First-principles data

crystal & symmetry & method & result \\
\hline
TiPd8 & I4/mmm & r2SCAN meta-GGA & energy of formation -0.36 eV per atom \\
Y$_2$GeSe & I4$_1$/amd & r2SCAN+rVV10 & bulk modulus 76 GPa \\
La2MnAl3 & P63/mmc & r2SCAN meta-GGA & states at the Fermi level 0.48 per eV per atom \\
monocalcium gallate & Pbcm & r2SCAN meta-GGA & nearest neighbours (Ga–O) 1.86 Å; nearest neighbours (Ca–O) 2.33 Å \\